Calculated properties

formula & system & theory & remark & result \\
\hline
fluorinated (111) surface of bixbyite Y$_2$O$_3$ with 3.1 bridging F atoms per nm², following adsorption of 0.5 HF per nm² & cell area 1.94 nm² & r2SCAN+rVV10 & - & mean net atomic charge (Bader) before modification, surface Y that gains 1 added F neighbors 2.22 e; mean net atomic charge (Bader) after modification, surface Y with 1 added F neighbours 2.25 e; initial average length of the back bonds to fluorine and oxygen left intact by the modification, for surface yttrium that binds 1 of the introduced fluorine atoms 2.282 Å; mean interatomic distance along the retained back-bonds between surface Y bound to 1 newly introduced F and its F and O neighbours, following modification 2.318 Å \\
Si(111)-(2×2) with adatoms and rest atoms and 2.0 HCl nm⁻² adsorbed on the initially clean surface & cell area 1.53 nm² & r2SCAN+rVV10 & a rebuilt layer, which a real surface needn't reach & mean net atomic charge (Bader) before modification, surface Si that gains 1 added Cl neighbors 0.13 e; mean net atomic charge (Bader) after modification, surface Si with 1 added Cl neighbours 0.78 e; ⟨d(Si–Si)⟩ of the intact back bonds before modification for surface Si bonded to 1 of the added Cl atoms 2.458 Å; avg. Si-Si back bond length, modified surface, intact bonds, surface Si with 1 added Cl 2.472 Å \\
initially bare 4H-SiC(11-20), after adsorbing 29.8 O per nm² & 1.07 nm² cell & r2SCAN+rVV10 & a rebuilt layer, which a real surface needn't reach & mean net Bader charge before modification, lifted surface Si atoms bonded to 4 added O atoms 2.74 e; mean q$_{Bader}$(Si) after modification, lifted surface Si bonded to 4 added O atoms 3.35 e \\
Ge(110), with one H on each top Ge atom, after replacing 0.7 H per nm² by Cl & 1.36 nm² cell & r2SCAN+rVV10 & - & mean net atomic charge (Bader) before modification, surface Ge that gains 1 added Cl neighbors 0.31 e; mean net atomic charge (Bader) after modification, surface Ge with 1 added Cl neighbours 0.44 e; ⟨d(Ge–Ge)⟩ of the intact back bonds before modification for surface Ge bonded to 1 of the added Cl atoms 2.433 Å; avg. Ge-Ge back bond length, modified surface, intact bonds, surface Ge with 1 added Cl 2.435 Å \\
bare Rh(100) following sulfur adsorption, 13.9 × 10¹⁴ cm⁻² S added & cell area 1.15 nm² & r2SCAN+rVV10 & a rebuilt layer, which a real surface needn't reach; its electronic state is in doubt; r2SCAN+rVV10's magnetism here may be an artefact & mean net Bader charge before modification, lifted surface Rh atoms bonded to 3 added S atoms -0.04 e; mean q$_{Bader}$(Rh) after modification, lifted surface Rh bonded to 3 added S atoms 0.22 e; mean interatomic distance r(Rh–Rh) in the intact back bonds before the surface is modified, for a lifted surface Rh that goes on to bind 3 added S 2.679 Å; ⟨d_Rh–Rh⟩ of intact back bonds on the modified surface (lifted surface Rh bearing 3 added S) 2.825 Å \\
rearranged model of NH$_2$- and NH-bearing amorphous Si$_3$N$_4$ with HF adsorbed at an areal density of 3.4 nm⁻² & cell area 1.16 nm² & r2SCAN+rVV10 & a rebuilt layer, which a real surface needn't reach; one patch of a glass that a learned potential made; the starting surface has a lower form & mean net Bader charge before modification, lifted surface Si atoms bonded to 1 added F atoms 3.19 e; mean q$_{Bader}$(Si) after modification, lifted surface Si bonded to 1 added F atoms 3.27 e; d$_{avg}$ of uncleaved silicon–nitrogen back bonds before the surface is modified (surface Si subsequently raised and coordinated by 1 added F) 1.766 Å; average length of the intact Si–N back bonds after surface modification (lifted surface Si bonded to 1 added F) 1.730 Å \\
initially bare InP(110), after adsorbing 8.2 I per nm² & 1.47 nm² cell & r2SCAN+rVV10 & a rebuilt layer, which a real surface needn't reach & mean net atomic charge (Bader) before modification, surface P that gains 1 added I neighbors -0.82 e; mean net atomic charge (Bader) after modification, surface P with 1 added I neighbours -0.60 e; ⟨d(P–In)⟩ of the intact back bonds before modification for surface P bonded to 1 of the added I atoms 2.528 Å; average backbond length to In after the modification for surface P bound to 1 of the added I (intact backbonds only) 2.564 Å \\
H-covered rutile SnO$_2$(110) at 9.3 H/nm², starting from the bare surface & cell area 1.29 nm² & r2SCAN+rVV10 & a rebuilt layer, which a real surface needn't reach; sensitive to the slab's thickness & mean net Bader charge before modification, lifted surface O atoms bonded to 1 added H atoms -1.27 e; mean q$_{Bader}$(O) after modification, lifted surface O bonded to 1 added H atoms -1.31 e \\
initially bare tetragonal SrTiO3(001), SrO-ended, after replacing 14.9 O per nm² by S & cell area 1.21 nm² & r2SCAN+rVV10 & a rebuilt layer, which a real surface needn't reach; the slab may be too thin & mean net atomic charge (Bader) before modification, surface Sr that gains 1 added S neighbors 1.62 e; mean net atomic charge (Bader) after modification, surface Sr with 1 added S neighbours 1.59 e; ⟨d(Sr–O)⟩ of the intact back bonds before modification for surface Sr bonded to 1 of the added S atoms 2.729 Å; average backbond length to O after the modification for surface Sr bound to 1 of the added S (intact backbonds only) 2.696 Å \\
Cu$_2$O(111) slab with 7.3 HCl per nm² adsorbed on its originally bare surface & cell area 1.24 nm² & r2SCAN+rVV10 & a rebuilt layer, which a real surface needn't reach & mean net atomic charge (Bader) before modification, surface Cu that gains 1 added Cl neighbors 0.46 e; mean net atomic charge (Bader) after modification, surface Cu with 1 added Cl neighbours 0.54 e; mean length of the intact back bonds to Cu, O before the modification (surface Cu bonded to 1 Cl of the added atoms) 2.400 Å; mean length of the intact back bonds to Cu, O after the modification (surface Cu bonded to 1 Cl of the added atoms) 2.452 Å \\
initially bare amorphous InGaZnO4, after adsorbing 12.0 HBr per nm² & 1.16 nm² cell & r2SCAN+rVV10 & a rebuilt layer, which a real surface needn't reach; one patch of a glass that a learned potential made & mean net atomic charge (Bader) before modification, surface In that gains 1 added Br neighbors 1.92 e; mean net atomic charge (Bader) after modification, surface In with 1 added Br neighbours 1.80 e; ⟨d(In–O)⟩ of the intact back bonds before modification for surface In bonded to 1 of the added Br atoms 2.097 Å; average backbond length to O after the modification for surface In bound to 1 of the added Br (intact backbonds only) 2.083 Å \\
initially bare Pd(111), after adsorbing 7.6 F per nm² & 0.79 nm² cell & r2SCAN+rVV10 & a rebuilt layer, which a real surface needn't reach; its electronic state is in doubt; r2SCAN+rVV10's magnetism here may be an artefact & mean net atomic charge (Bader) before modification, surface Pd that gains 1 added F neighbors -0.04 e; mean net atomic charge (Bader) after modification, surface Pd with 1 added F neighbours 0.21 e; ⟨d(Pd–Pd)⟩ of the intact back bonds before modification for surface Pd bonded to 1 of the added F atoms 2.754 Å; avg. Pd-Pd back bond length, modified surface, intact bonds, surface Pd with 1 added F 2.766 Å \\
fluorinated monoclinic ZrO$_2$(001), with 7.5 bridging F per nm², after replacing 2.8 O per nm² by 2 F each & cell area 1.07 nm² & r2SCAN+rVV10 & a rebuilt layer, which a real surface needn't reach & mean net atomic charge (Bader) before modification, surface Zr that gains 1 added F neighbors 2.70 e; mean net atomic charge (Bader) after modification, surface Zr with 1 added F neighbours 2.76 e; initial average length of the back bonds to fluorine and oxygen left intact by the modification, for surface zirconium that binds 1 of the introduced fluorine atoms 2.161 Å; mean interatomic distance along the retained back-bonds between surface Zr bound to 1 newly introduced F and its F and O neighbours, following modification 2.132 Å \\
bare Ta(110) following oxygen adsorption, 13.0 × 10¹⁴ cm⁻² O added & cell area 0.92 nm² & r2SCAN+rVV10 & - & mean net atomic charge (Bader) before modification, surface Ta that gains 2 added O neighbors -0.12 e; mean net atomic charge (Bader) after modification, surface Ta with 2 added O neighbours 0.86 e; ⟨d(Ta–Ta)⟩ of the intact back bonds before modification for surface Ta bonded to 2 of the added O atoms 2.825 Å; avg. Ta-Ta back bond length, modified surface, intact bonds, surface Ta with 2 added O 2.849 Å \\
amorphous Si$_2$N$_2$O surface carrying 1.7 NH$_2$, 3.4 OH and 3.4 NH per nm², with 6.8 HCl per nm² adsorbed & cell area 1.18 nm² & r2SCAN+rVV10 & a rebuilt layer, which a real surface needn't reach; one patch of a glass that a learned potential made; the starting surface has a lower form & mean net atomic charge (Bader) before modification, surface Si that gains 1 added Cl neighbors 3.27 e; mean net atomic charge (Bader) after modification, surface Si with 1 added Cl neighbours 3.23 e; mean length of the intact back bonds to N, O before the modification (surface Si bonded to 1 Cl of the added atoms) 1.685 Å; mean length of the intact back bonds to N, O after the modification (surface Si bonded to 1 Cl of the added atoms) 1.678 Å \\
initially bare Au(100), after adsorbing 3.0 H per nm² & 1.34 nm² cell & r2SCAN+rVV10 & - & mean net atomic charge (Bader) before modification, surface Au that gains 1 added H neighbors -0.05 e; mean net atomic charge (Bader) after modification, surface Au with 1 added H neighbours 0.01 e; ⟨d(Au–Au)⟩ of the intact back bonds before modification for surface Au bonded to 1 of the added H atoms 2.891 Å; avg. Au-Au back bond length, modified surface, intact bonds, surface Au with 1 added H 2.923 Å \\
initially clean m-WO$_3$(001) after O → 2 F exchange at 5.5 O sites per nm² & cell area 1.08 nm² & r2SCAN+rVV10 & a rebuilt layer, which a real surface needn't reach & mean net atomic charge (Bader) before modification, surface W that gains 2 added F neighbors 3.12 e; mean net atomic charge (Bader) after modification, surface W with 2 added F neighbours 3.22 e; ⟨d(W–O)⟩ of the intact back bonds before modification for surface W bonded to 2 of the added F atoms 1.899 Å; average backbond length to O after the modification for surface W bound to 2 of the added F (intact backbonds only) 1.895 Å \\
initially bare Ir(100), after adsorbing 6.8 O per nm² & 1.18 nm² cell & r2SCAN+rVV10 & - & mean net atomic charge (Bader) before modification, surface Ir that gains 1 added O neighbors -0.06 e; mean net atomic charge (Bader) after modification, surface Ir with 1 added O neighbours 0.36 e; ⟨d(Ir–Ir)⟩ of the intact back bonds before modification for surface Ir bonded to 1 of the added O atoms 2.673 Å; avg. Ir-Ir back bond length, modified surface, intact bonds, surface Ir with 1 added O 2.702 Å \\
initially bare W(100), after adsorbing 20.0 F per nm² & 0.80 nm² cell & r2SCAN+rVV10 & a rebuilt layer, which a real surface needn't reach; r2SCAN+rVV10's magnetism here may be an artefact & mean net atomic charge (Bader) before modification, surface W that gains 3 added F neighbors -0.11 e; mean net atomic charge (Bader) after modification, surface W with 3 added F neighbours 0.94 e; ⟨d(W–W)⟩ of the intact back bonds before modification for surface W bonded to 3 of the added F atoms 2.725 Å; avg. W-W back bond length, modified surface, intact bonds, surface W with 3 added F 2.845 Å \\
initially clean anatase TiO$_2$(001) after adsorption of 3.1 HBr/nm² & cell area 1.28 nm² & r2SCAN+rVV10 & a rebuilt layer, which a real surface needn't reach; the starting surface has a lower form & mean net atomic charge (Bader) before modification, surface O that gains 1 added H neighbors -1.10 e; mean net atomic charge (Bader) after modification, surface O with 1 added H neighbours -1.15 e; ⟨d(O–Ti)⟩ of the intact back bonds before modification for surface O bonded to 1 of the added H atoms 1.742 Å; average backbond length to Ti after the modification for surface O bound to 1 of the added H (intact backbonds only) 1.769 Å \\
initially bare ZrN(100), after replacing 4.8 N per nm² by 3 F each & 0.84 nm² cell & r2SCAN+rVV10 & a rebuilt layer, which a real surface needn't reach; its electronic state is in doubt & mean net Bader charge before modification, lifted surface Zr atoms bonded to 5 added F atoms 1.99 e; mean q$_{Bader}$(Zr) after modification, lifted surface Zr bonded to 5 added F atoms 2.69 e; d$_{avg}$ of uncleaved zirconium–nitrogen back bonds before the surface is modified (surface Zr subsequently raised and coordinated by 5 added F) 2.294 Å; average length of the intact Zr–N back bonds after surface modification (lifted surface Zr bonded to 5 added F) 2.214 Å \\
a rearranged form of bare C54-TiSi2(001), after adsorbing 11.5 Br per nm² & 1.57 nm² cell & r2SCAN+rVV10 & a rebuilt layer, which a real surface needn't reach & mean net Bader charge before modification, lifted surface Ti atoms bonded to 5 added Br atoms 1.18 e; mean q$_{Bader}$(Ti) after modification, lifted surface Ti bonded to 5 added Br atoms 1.75 e; d$_{avg}$ of uncleaved titanium–silicon back bonds before the surface is modified (surface Ti subsequently raised and coordinated by 5 added Br) 2.591 Å; average length of the intact Ti–Si back bonds after surface modification (lifted surface Ti bonded to 5 added Br) 2.509 Å \\
AlN(0001) at 3 F per 4 top-layer Al, in which 2.0 N atoms per nm² have each been replaced by 3 F & cell area 1.00 nm² & r2SCAN+rVV10 & a rebuilt layer, which a real surface needn't reach; the polar slab has an unscreened field & mean net atomic charge (Bader) before modification, surface Al that gains 1 added F neighbors 2.51 e; mean net atomic charge (Bader) after modification, surface Al with 1 added F neighbours 2.54 e; initial average length of the back bonds to fluorine and nitrogen left intact by the modification, for surface aluminum that binds 1 of the introduced fluorine atoms 1.878 Å; mean interatomic distance along the retained back-bonds between surface Al bound to 1 newly introduced F and its F and N neighbours, following modification 1.849 Å \\